Computed values

Task: estimate the r2SCAN result for the bcc-Mo asymmetric 52.2° Σ75 (3 $\bar{4}$ 0)/(2 $\bar{1}$1 10) grain boundary with N impurities (lowest arrangement found, 5.37 solute atoms per nm²).
Answer: shortest N-Mo distance 1.98 Å, mean Bader charge of the N solute atoms -1.48 e and mean Voronoi volume of the N solute atoms 10.2 Å³